Calculated properties

We ran r2SCAN+rVV10 on rescaled rev-vdW-DF2 geometries on the Ge_Ti defect 0.8 Å beneath the Si/Ti-terminated (210) surface of TiSi (axes b < c < a) (remark: the same calculation in rev-vdW-DF2 missed its lab check on pure metals) and found that its substitutional energy of Ge at the Ti site (μ_Ge and μ_Ti from the pure solids) is 3.11 eV and its energy of segregation from the corresponding site 5.1 Å deep to this site (negative if favorable) is -1.43 eV.
When rhodium incorporated at one Al lattice site 5.8 Å beneath the RuAl(100) surface (Al-terminated) is calculated with rev-vdW-DF2 (remark: this method missed its lab check on pure metals), the substitutional energy of Rh at the Al site (μ_Rh and μ_Al from the pure solids) is 2.19 eV.
We ran r2SCAN+rVV10 on rescaled rev-vdW-DF2 geometries on Sn in place of one Si atom 1.6 Å below the Ni/Si-terminated NiSi(010) surface (axes b < a < c) (remark: the same calculation in rev-vdW-DF2 missed its lab check on pure metals; metastable, as a structure with a displaced host atom lies lower) and found that its energy change on replacing one silicon atom with tin (source: solid α-tin, sink: solid silicon) is 1.42 eV and its energy of segregation from the corresponding site 5.0 Å deep to this site (negative if favorable) is 0.00 eV.
When substitutional Zr on the Ta site in amorphous TaC (mean across local environments, one per site) is calculated with r²SCAN (remark: not checked against measurements; a learned potential made the glass), the substitution energy relative to bulk Zr and bulk Ta is -0.68 eV.
We ran rev-vdW-DF2 on Si/Ti-terminated C54-TiSi₂(131) with one Si atom 4.6 Å below the surface replaced by H (axes a < b < c, H sits at the side of the vacancy, whose formation is included) (remark: this method missed its lab check on pure metals) and found that its E_f(H_Si) with μ_H = ½ E(H₂, g) and μ_Si from bulk Si is 2.15 eV.
We ran rev-vdW-DF2 on the NiAl(100) slab with one I atom substituted at the Ni site 4.3 Å below its Al-terminated surface (remark: this method missed its lab check on pure metals; the clean slab may be magnetic) and found that its E_sub (I from HI(g) − ½ H₂(g), Ni to FM bulk Ni) is 5.68 eV.
We ran RPBE on r2SCAN geometries on substitutional Re on the Ru site in amorphous Ru₇₀Ta₃₀ (mean across local environments, one per site) (remark: not checked against measurements; a learned potential made the glass) and found that its substitution energy relative to bulk Re and bulk Ru is 0.18 eV.
When Pd in place of one Ni atom in the top plane of the Ni-terminated δ-Ni2Si(100) surface (axes b < a < c) is calculated with RPBE on rescaled rev-vdW-DF2 geometries (remark: the same calculation in rev-vdW-DF2 missed its lab check on pure metals; the clean slab may be magnetic), the substitution energy of Pd for Ni relative to solid Pd and ferromagnetic bulk Ni is -0.47 eV.
We ran RPBE on rescaled rev-vdW-DF2 geometries on Nb in place of one Rh atom 5.2 Å below the Rh(110) surface (remark: the same calculation in rev-vdW-DF2 missed its lab check on pure metals) and found that its substitutional energy of Nb at the Rh site (μ_Nb and μ_Rh from the pure solids) is -1.88 eV.